DFT results

crystal, system, functional, remark, result
monoclinic hafnia, "vacant oxygen site adjacent to a tin dopant on a hafnium site, at the O site with 3 Hf neighbors (average distance 2.08 Å), spin moment 0 μB in the +2 charge state and 1 μB in the +1 charge state, with the +1 charge state in a metastable structure", r2SCAN + one-dimensional multiphonon theory with HSE06 coupling, "one charge is never the lowest (negative U); the host also self-traps holes; other routes probably dominate; such values missed their lab check badly, and real capture can be far faster", direct multiphonon capture cross-section at 300 K (hole capture at charge +1) 1.3e-21 cm²
monoclinic gallium(III) oxide, "technetium dopant on a gallium site, Ga site surrounded by 6 O atoms averaging 2.00 Å away, m_tot(q = +2) = 2 μB, m_tot(q = +1) = 3 μB", HSE06 + one-dimensional multiphonon theory, "the host also self-traps holes; the repulsion is overstated; such values missed their lab check badly, and real capture can be far faster", direct multiphonon capture cross-section at 300 K (hole capture at charge +1) 1.5e-20 cm²; direct multiphonon capture cross-section at 150 K (hole capture at charge +1) 5.9e-22 cm²; direct multiphonon capture cross-section at 450 K (hole capture at charge +1) 6.6e-20 cm²; direct multiphonon capture coefficient at 300 K (hole capture at charge +1) 9.4e-14 cm³/s; activation energy of the capture cross-section near 300 K (hole capture at charge +1) 0.10 eV